Calculated properties

compound; case; functional; remark; ¹⁷O quadrupolar coupling constant C_Q [MHz]; asymmetry ηQ of the quadrupole coupling tensor
InGaZnO4 (amorphous, low density, 5.53 g/cm³); "O atom (bonded to 1 In and 2 Ga; 3.45 Å from the defect) at an O vacancy holding one H (charge +1; as H on metal; the missing O was bonded to 2 In, 1 Ga and 1 Zn; nearest metals Ga at 1.8 Å, In at 2.2 Å, In at 2.6 Å, Zn at 3.6 Å and Zn at 3.7 Å)"; r2SCAN meta-GGA; "such values missed their lab check; a learned potential made the glass; includes a lasting rearrangement of the glass"; 4.57; 0.54